Computed values

crystal; space group; system; functional; remark; result; observed
GeBiSbTe4; -; Sn substituting for Sb in a sheet, 1 in 4; SevenNet-l3i5 (machine-learned potential); -; substitutional energy -0.30 eV; -
B1 tantalum(IV) carbide; -; N_C, 1/16 substitution; GGA-PBE; doubtful; substitutional energy -0.78 eV; -
2H-stannic sulfide; -; isolated sheet, 1-layer slab; HSE06@PBE; -; calculated E_g^dir 2.669 eV; bulk SnS2 (CdI2 type (C6), P-3m1): smallest direct gap 2.88 eV (direct transition, optical absorption)
HfSnS4; P-3m1; -; WC; -; "calculated largest E_g near the Fermi energy 0.786 eV; calculated occupied-unoccupied gap 0.786 eV"; -
LiMgH3; R3c; (11-20) surface, 9.9 Å film; GGA-PBE; -; specific surface energy 0.59 J/m²; -
NbWS4; Cm; isolated sheet, 1-layer slab; PBE+D3(BJ); -; "average distance from each atom to its closest neighbor 2.422 Å; thickness d from the bottommost to the topmost atom 3.150 Å; lattice parameter along the a axis 3.244 Å; b 5.631 Å"; -
Si2N2O; Cmc21; Cl substituting for O, 1 in 6; HSE06@PBE; -; "calculated largest E_g near the Fermi energy 4.411 eV; calculated occupied-unoccupied gap 1.121 eV; net μ_spin per cell 1 Bohr magnetons; maximum local spin moment 0.167 Bohr magnetons"; -
InSbTe3; R3m; isolated sheet, number of layers: 2; PBE+D3(BJ); -; "average distance from each atom to its closest neighbor 2.972 Å; thickness d from the bottommost to the topmost atom 16.91 Å; mean layer spacing 9.803 Å"; -